DFT results

r²SCAN predicts that a dilute Si solute in ZrMoN (P4/nmm) has an E_sol(Si) of 0.54 eV, an E_sol(Si) at the solubility limit of 1.85 eV and a Si solute misfit volume ΔV of -3.4 Å3.
r²SCAN gives a dilute Si solute in W2C (P-31m) an E_sol(Si) of 1.95 eV, an E_sol(Si) at the solubility limit of 2.43 eV and a Si solute misfit volume ΔV of -2.6 Å3.
r²SCAN gives a dilute Si impurity in Co4Ir3 (Immm, orthorhombic) an E_sol(Si) of -1.16 eV, an E_sol(Si) at the solubility limit of 0.54 eV and a Si solute misfit volume ΔV of 0.2 Å3.
r²SCAN gives a dilute Si impurity in Zr4GaC3 (P6_3/mmc, hexagonal) an E_sol(Si) of -1.00 eV, an E_sol(Si) at the solubility limit of 0.35 eV and a Si solute misfit volume ΔV of -2.2 Å3.
r²SCAN predicts that a dilute Si impurity in Co7Pt (Fm-3m, cubic) has an E_sol(Si) of -0.59 eV, an E_sol(Si) at the solubility limit of 0.78 eV and a Si solute misfit volume ΔV of -0.2 Å3.
r²SCAN gives a dilute Si impurity in V8GaC4 (C2/m, monoclinic) an E_sol(Si) of -0.69 eV, an E_sol(Si) at the solubility limit of 0.55 eV and a Si solute misfit volume ΔV of -2.2 Å3.
r²SCAN predicts that a dilute Si impurity in Hf3Co (Cmcm, orthorhombic) has an E_sol(Si) of -1.43 eV, an E_sol(Si) at the solubility limit of 0.94 eV and a Si solute misfit volume ΔV of 4.1 Å3.
r²SCAN predicts that a dilute Si impurity in beta-WB (Cmcm, orthorhombic) has an E_sol(Si) of 1.62 eV, an E_sol(Si) at the solubility limit of 2.07 eV and a Si solute misfit volume ΔV of 7.6 Å3.
r²SCAN predicts that a dilute Si impurity in ordered Hf0.5Ti0.5C (R-3m, rhombohedral) has an E_sol(Si) of 2.14 eV, an E_sol(Si) at the solubility limit of 2.76 eV and a Si solute misfit volume ΔV of 11.2 Å3.
r²SCAN gives a dilute Si impurity in ordered Hf0.8Zr0.2N (I4/m, tetragonal) an E_sol(Si) of 2.36 eV, an E_sol(Si) at the solubility limit of 3.27 eV and a Si solute misfit volume ΔV of 13.9 Å3.
r²SCAN gives a dilute Si impurity in Zr6CN (P-31c, trigonal) an E_sol(Si) of -0.69 eV, an E_sol(Si) at the solubility limit of 1.79 eV and a Si solute misfit volume ΔV of 13.4 Å3.
r²SCAN gives a dilute Si impurity in Hf2Nb2Rh (I4/mmm, tetragonal) an E_sol(Si) of -1.01 eV, an E_sol(Si) at the solubility limit of 1.36 eV and a Si solute misfit volume ΔV of 1.7 Å3.
r²SCAN gives a dilute Si impurity in Co3Ir7 (C2/m, monoclinic) an E_sol(Si) of -0.85 eV, an E_sol(Si) at the solubility limit of 0.85 eV and a Si solute misfit volume ΔV of 1.1 Å3.